Calculated properties

According to r²SCAN on r²SCAN+rVV10 geometries, a C atom (in C2H4O2; bonded to 2 O and C, and to C of the surface) of reacted acetic acid (turned into C3H7O2 (with CH3 from the slab, on Si)) on amorphous SiO2 with 2.1 OSiMe3 and 2.1 OH per nm² (θ = 0.69 nm⁻²) (remark: one small patch, and a learned potential made the glass; the surface is metastable, as it has a lower form; other products may be lower) has a net Bader charge of the carbon atom in the ground state of 1.06 e, a q$_{Bader}$(C) with the core hole (hole charge included) of -0.06 e and an increase in the adsorbate's Bader electron population with the core hole (an overestimate of the charge transfer) of 0.63. According to r²SCAN on r²SCAN+rVV10 geometries, a C atom (bonded to 2 H and 2 C; one of 2 alike) of intact adsorbed BuOH on (2×2)-O/Ru(0001) (0.25 ML, hcp hollow) (θ = 0.99 nm⁻²) (remark: the hole is probably overscreened in this small cell) has a q$_{Bader}$(C) with the core hole (hole charge included) of -1.08 e and an increase in the adsorbate's Bader electron population with the core hole (an overestimate of the charge transfer) of 0.21.